Task: estimate the rev-vdW-DF2 result for the band of the Hf-O stretch of O bonded to Hf and Mo (mixed with the Mo-O stretch of O bonded to three Hf and Mo; Hf-O stretch of O bonded to two Hf and Mo; one mode per cell) at the reacting site after the step MoO2Cl2 → MoO2Cl* + Cl* on clean monoclinic HfO₂(1̄11) surface (1.3 nm² cell) (remark: not checked against measurements; the product may have lower forms).
Answer: infrared band strength per cell for out-of-plane polarisation 27 km/mol

Q: What does rev-vdW-DF2 give for the band of the O-H stretch of OH bonded to Hf (the 2nd highest in wavenumber of 3 such; one mode per cell) at the reacting site before the step Hf-O-H* + SiMe3(NMe2) → Hf-O-SiMe3* + HNMe2 (earlier: HfCl4 binds at O-H and loses Cl as HCl, then H2O replaces the grafted group's Cl with OH, releasing HCl (three times)) on α-cristobalite SiO₂(101) with a single-silanol density of 4.9 nm⁻² (1.6 nm² cell) (remark: not checked against measurements)?
A: The infrared band strength per cell for out-of-plane polarisation is 0.7 km/mol.

Q: What does DFT-PBEsol give for the band of the antisymmetric C-H stretch of CH3 bonded to C (12 modes per cell) at the reacting site after the step N-H* + Mo(NtBu)2(NMe2)2 → N-Mo(NtBu)2(NMe2)* + HNMe2 on NH₂/NH-terminated β-Si₃N₄(0001) (6.0 NH₂ nm⁻², 6.0 NH nm⁻²) (1.5 nm² cell) (remark: not checked against measurements; the product may have lower forms)?
A: The infrared band strength per cell for out-of-plane polarisation is 43 km/mol.

Task: estimate the r2SCAN+rVV10 result for the band of the bend of GeH bonded to three Ge (2 modes per cell) at the reacting site after the step AsH3(g) → AsH2* + H* (at the two atoms of one dimer (bare Ge and bare Ge)) on clean Si(001)-2×1, with its top two layers of Ge (2.4 nm² cell) (remark: not checked against measurements; the product may have lower forms).
Answer: infrared band strength per cell for out-of-plane polarisation 0.7 km/mol

Q: What does r2SCAN+rVV10 give for the band of the W-O stretch of O bonded to Hf and two W (one mode per cell) at the reacting site after the step HfCl4 → HfCl3* + Cl* on W(110) with O occupying threefold hollows at half-monolayer coverage, (2×1) (1.1 nm² cell) (remark: not checked against measurements; the product may have lower forms)?
A: The infrared band strength per cell for out-of-plane polarisation is 5.6 km/mol.

Task: estimate the r2SCAN+rVV10 result for the band of the antisymmetric Ge-H stretch of GeH3 bonded to Si (4 modes per cell) at the reacting site after the step Ge2H6(g) → GeH3* + GeH3* (at the two atoms of one dimer (bare Si and bare Si)) on H/Si₀.₂₅Ge₀.₇₅(001)-(2×1) (covered except at the reacting site) (2.5 nm² cell) (remark: not checked against measurements; the product may have lower forms).
Answer: infrared band strength per cell for out-of-plane polarisation 23 km/mol

Task: estimate the r2SCAN+rVV10 result for the band of the O-H stretch of OH bonded to Ga (one mode per cell) at the reacting site before the step O-AlCl2* + H2O → O-AlCl(OH)* + HCl (earlier: AlCl3 monomer binds at O-H and loses Cl as HCl) on InGaZnO₄ (amorphous, surface OH: 6.9 nm⁻²) (1.2 nm² cell) (remark: not checked against measurements; one small patch, and a learned potential made the glass).
Answer: infrared band strength per cell for out-of-plane polarisation 9.1 km/mol

Task: estimate the DFT-PBEsol result for the band of the symmetric Mo-C stretch of CH2 bonded to three Mo (mixed with the rock of CH2 bonded to three Mo; 2 modes per cell) at the reacting site after the step Me* → CH2* + H* (earlier: Me is adsorbed alone) on bare molybdenum (110) substrate (1.1 nm² cell) (remark: not checked against measurements; the product may have lower forms).
Answer: infrared band strength per cell for out-of-plane polarisation 1.0 km/mol

Q: What does DFT-PBEsol give for the band of the antisymmetric N-C stretch of CH3 bonded to N (mixed with the rock of CH3 bonded to N; 2 modes per cell) at the reacting site after the step Si-H* + Hf(NMe2)4 → Si-Hf(NMe2)3* + HNMe2 on H/4H-SiC(0001) (1 ML, Si on-top sites) (1.0 nm² cell) (remark: not checked against measurements; the product may have lower forms; rough, from few k-points)?
A: The IR band intensity per simulation cell (sum over both field directions parallel to the surface) is 140 km/mol.

Task: estimate the r2SCAN+rVV10 result for the band of the antisymmetric Ti-N stretch of N bonded to two C, Ru and Ti (mixed with the skeletal bend at N bonded to two C, Ru and Ti; one mode per cell) at the reacting site after the step Ti(NMe2)4 → Ti(NMe2)3* + NMe2* on bare Ru(0001) (1.0 nm² cell) (remark: not checked against measurements; the product may have lower forms).
Answer: infrared band strength per cell for out-of-plane polarisation 0.3 km/mol

Q: What does rev-vdW-DF2 give for the band of the antisymmetric Ge-H stretch of GeH3 bonded to Ge (2 modes per cell) at the reacting site before the step GeH3* → GeH* + H2(g) (at two bonded surface atoms (Ge-GeH3 and Ge-H)) on otherwise H-terminated Ge(110) (1.4 nm² cell) (remark: not checked against measurements)?
A: The infrared band strength per cell for out-of-plane polarisation is 0.8 km/mol.

Task: estimate the DFT-PBEsol result for the band of the bend of OH bonded to two Al and Ti (mixed with the bend of OH bonded to two Al; the highest in wavenumber of 4 such; one mode per cell) at the reacting site after the step O-SiMe3* + TiCl4 → O-TiCl3* + SiMe3Cl (earlier: SiMe3(NMe2) binds at O-H and loses NMe2 as HNMe2) on hydroxylated α-Al₂O₃(0001) with a bridging OH density of 15.3 nm⁻² (1.4 nm² cell) (remark: not checked against measurements; the product may have lower forms).
Answer: infrared band strength per cell for out-of-plane polarisation 2.7 km/mol